Simulation summary

Within r2SCAN meta-GGA, Ga substituting for In in Ba4ZnIn2 in I4/mmm (1 in 8) is found to have a cell parameter a of 8.445 Å, a cell parameter along the c axis of 8.217 Å, a doped-site bond distance d_avg, averaged over the 8 nearest neighbours of 3.562 Å and a relative variation of the volume per atom of -1.159 %.

Within r2SCAN meta-GGA, Zr_Hf (3-fold site) in Co2 Hf5 Sb1 in Fmmm, No. 69 (substitution level 1/20) is found to have a cell parameter a of 9.908 Å, a cell parameter along the b axis of 9.911 Å, a cell parameter along the c axis of 12.66 Å, a doped-site bond distance d_avg, averaged over the 3 nearest neighbours of 2.651 Å and a relative variation of the volume per atom of 0.172 %.

Within r2SCAN meta-GGA, Cl_Se in kesterite Cu₂ZnSnSe₄ (substitution level 1/20) is found to have a cell parameter a of 5.704 Å, a cell parameter along the c axis of 11.43 Å, a doped-site bond distance d_avg, averaged over the 4 nearest neighbours of 2.617 Å and a relative variation of the volume per atom of 0.602 %.

Within r2SCAN meta-GGA, Pd1 Sc2 Zn6 in C2/m, No. 12 is found to have a cell parameter a of 9.012 Å, a cell parameter along the b axis of 5.623 Å, a cell parameter along the c axis of 5.793 Å, a density of 6.696 g/cm3, an avg. NN distance rNN of 2.569 Å and a lattice angle β of the conventional cell of 95.97 degrees.

Ga_Hg in Cd1 Hg1 Mg2 Te4 in P3m1, No. 156 (substitution level 1/4) was studied in r2SCAN meta-GGA, where its cell parameter a equals 4.622 Å, its cell parameter along the c axis equals 14.95 Å, its doped-site bond distance d_avg, averaged over the 4 nearest neighbours equals 2.754 Å and its relative variation of the volume per atom equals -0.127 %.

A bromine dopant on an arsenic site in CdAs2 in No. 98 (1-in-16 replacement) was studied in r2SCAN meta-GGA, where its cell parameter a equals 8.011 Å, its cell parameter along the c axis equals 4.724 Å, its doped-site bond distance d_avg, averaged over the 4 nearest neighbours equals 3.127 Å and its relative variation of the volume per atom equals -0.694 %.

Au1 Cu5 Ga2 in I4/mmm, No. 139 was studied in r2SCAN meta-GGA, where its cell parameter a equals 5.305 Å and its cell parameter along the c axis equals 7.429 Å.

Br2 Cd1 Cl2 Rb2 in I4/mmm, No. 139 was studied in r2SCAN meta-GGA, where its cell parameter a equals 5.249 Å and its cell parameter along the c axis equals 16.96 Å.

Br1 H1 I1 Y1 in P-3m1, No. 164 was studied in HSE06+D3, where its cell parameter a equals 3.899 Å, its cell parameter along the c axis equals 15.06 Å, its density equals 4.970 g/cm3, its avg. NN distance rNN equals 2.624 Å and its mean layer spacing equals 7.532 Å.

Within r2SCAN+rVV10, Pt1 Se6 Sn2 in R-3, No. 148 is found to have a cell parameter a of 6.558 Å, a density of 6.707 g/cm3 and an avg. NN distance rNN of 2.561 Å.

Within r2SCAN meta-GGA, Bi1 Li1 Sr1 in Pnma, No. 62 is found to have a cell parameter a of 8.192 Å, a cell parameter along the b axis of 4.912 Å and a cell parameter along the c axis of 8.661 Å.

V5Ni in Cmmm was studied in r2SCAN meta-GGA, where its cell parameter a equals 4.234 Å, its cell parameter along the b axis equals 12.07 Å, its cell parameter along the c axis equals 2.979 Å, its density equals 6.835 g/cm3, its avg. NN distance rNN equals 2.494 Å and its minimum nearest-neighbour distance equals 2.470 Å.

Cd_Au (9-fold site) in Au4 Sr1 Zn6 in P-6m2, No. 187 (8.33% Cd doping) was studied in r2SCAN meta-GGA (remark: doubtful: the k-mesh, or the interpolation on it, may be too coarse), where its cell parameter a equals 7.375 Å and its cell parameter along the c axis equals 4.284 Å.

Within r2SCAN meta-GGA, Pb2SnSTe2 in P-3m1 is found to have a cell parameter a of 4.452 Å and a cell parameter along the c axis of 10.89 Å.

NbS2 in R-3m was studied in r2SCAN+D3(BJ), where its cell parameter a equals 3.370 Å, its cell parameter along the c axis equals 18.13 Å, its density equals 4.386 g/cm3, its avg. NN distance rNN equals 2.473 Å and its average distance from Nb to its 6 nearest neighbors equals 2.473 Å. As measured, NbS2 (phase not stated) has a density of 4.4 g/cm³.

Within r2SCAN meta-GGA, a vanadium-for-Mo substitution in Mo1 P2 in Cmc2₁, No. 36 (substitution level 1/12) is found to have a cell parameter a of 3.162 Å, a cell parameter along the b axis of 11.18 Å, a cell parameter along the c axis of 4.989 Å, a doped-site bond distance d_avg, averaged over the 7 nearest neighbours of 2.456 Å and a relative variation of the volume per atom of -0.446 %.